Calculated properties

An isolated sheet of Ge1 Sb4 Sn1 Te8 was studied in SCAN (remark: doubtful), where its E_vac − E_VBM equals 4.53 eV.
Within HSE06, an isolated sheet of titanium trisulphide (TiS3) [P21/m, No. 11] (3 layers) (remark: doubtful: the run may have ended in a false, metastable or unconverged electronic or spin state) is found to have an electron affinity (EA) of 4.77 eV.
Within PBE, a sheet of BiSbI2Br4 is found to have an E_vac − E_VBM of 6.62 eV.
Within PBEsol, a neutral interstitial nitrogen atom (N_i) in half-Heusler YNiBi (24-atom cell) is found to have a largest displacement of a host atom of 0.309 Å.
An isolated sheet of Hf1 O3 Te1 Zr1 was studied in PBEsol (remark: doubtful), where its electron affinity (EA) equals 4.13 eV.
Within PBE0, an antimony atom occupying a sulfur lattice site (Sb_S) in potassium iron disulfide (KFeS2) [C2/c, No. 15] (1 in 16) (remark: doubtful) is found to have a cell spin magnetic moment of 1 μ_B.
An isolated sheet of Ir1 S4 Ta1 [Pmn21, No. 31] (2 layers) was studied in PBE+D3(BJ) (remark: doubtful), where its electron affinity (EA) equals 5.33 eV.
A sheet of hexagonal GaTe [P63/mmc] (4 layers) was studied in LDA, where its cleaving energy equals 0.20 J m⁻².